First-principles data

- ordinary bond between two Si atoms near the boundary between SiO2 and Si0.5Ge0.5(001) epitaxially strained to Si, 1.4 Å into the Si0.5Ge0.5 from interface 1, at a site bonded to 1 Ge + 1 O + 2 Si: TASK (remark: one site in one model; shallow levels aren't counted) stable charge across the gap of Si0.5Ge0.5 0.00 e